Simulation summary

GFN1-xTB (tight binding) predicts that tetragonal Ge4Si3Sn in No. 115 (-1.6% uniaxial strain along [001]) has a lowest zone-center optical phonon frequency (negative if imaginary) of 39.09 cm-1.
SCAN gives InAuO in Cmme (at 9 GPa) a DOS near EF (about ±0.4 eV) of 0.142 states/eV per atom.
r2SCAN+D3(BJ) gives trigonal Ga2In2Se3Te in No. 156 (-2.4% biaxial strain in the (0001) plane, other dimensions held) a total energy per atom referenced to zero strain of 11.26 meV per atom and a mean biaxial stress (tension positive) of -2.687 GPa.
PBE+D3(BJ) gives montroydite (HgO) in Pnma a hole effective mass (harmonic mean over directions) of 1.276 m_e.
DFT-PBEsol predicts that cubic Fe4ScY in No. 216 (-1% biaxial strain in the (001) plane) has a DOS near EF (about ±0.2 eV) of 0.800 states/eV per atom, a degree of spin polarisation around EF of 10.92 %, a largest single-site spin moment (m_max) of 1.608 μ_B, a total energy per atom referenced to zero strain of 1.686 meV per atom and a mean biaxial stress (tension positive) of -1.994 GPa.
DFT-PBEsol gives a two-dimensional crystal of Pt3S2Se3Te (-2% biaxial strain in its plane) a VBM depth below vacuum of 5.52 eV.
DFT-PBE predicts that trigonal C2HfSi in No. 156 has a volume per atom of 13.3 Å3/atom.
DFT (LDA) predicts that TiAs in Fm-3m has a volume per atom of 16.4 Å3/atom.
PET-OMat-S (machine-learned potential) gives cubic GeIr2Mg in No. 225 a lowest zone-center optical phonon frequency (negative if imaginary) of 138.7 cm-1.
PET-OMAD-S+D3(BJ) (machine-learned potential) predicts that tetragonal AlO6Pb2Ta in No. 123 (+1% biaxial strain in the (001) plane) has a total energy per atom referenced to zero strain of 2.781 meV per atom and a mean biaxial stress (tension positive) of 3.676 GPa.
PBE+U predicts that NaGd3F10 in Fm-3m has a largest single-site spin moment (m_max) of 6.830 μ_B.
DFT-PBEsol predicts that trigonal AlGa2P3 in No. 156 (+1.2% uniaxial strain along [1-100]) has an a-axis lattice constant of 3.889 Å, a length of lattice vector c of 9.426 Å, a theoretical density of 3.517 g/cm3, a mean nearest-neighbour distance of 2.362 Å, a shortest center-to-vertex distance in the Ga coordination polyhedron of 2.356 Å and a largest Ga–ligand distance in the first coordination shell of 2.374 Å.